Calculated properties

compound; symmetry; case; method; result; experimental value
LiH2OCl; Pmma; -; TM; ΔEf -1.4 eV/atom; LiH2OCl (phase not stated): formation enthalpy = -713 kJ/mol, or -1.48 eV/atom
BrClGe; C2/m; at 4 gigapascals; DSH; calculated lowest direct bandgap 3.321 eV; -